PBEsol run on clean Si(111)-2×2 with adatoms, band of the symmetric P-H stretch of PH2 bonded to Si (one mode per cell) at the reacting site after the step PH3(g) → PH2* + H* (at an adatom and the nearest rest atom (bare Si and bare Si)), lateral cell size 1.5 nm² (remark: the product may have lower forms) finished: mean length of the stretching bonds = 1.438 Å
PBEsol run on amorphous SiO2 with 4.1 OH per nm², band of the antisymmetric Si-O stretch of O bonded to two Si (the higher in wavenumber of 2 such; one mode per cell) at the reacting site after the step O-H* + O-SiH3* → (O)2SiH2* + H2 (earlier: SiH3(NiPr2) binds at O-H and loses NiPr2 as HNiPr2), 1.5 nm² cell (remark: one small patch, and a learned potential made the glass; the product may have lower forms) finished: mean length of the stretching bonds = 1.639 Å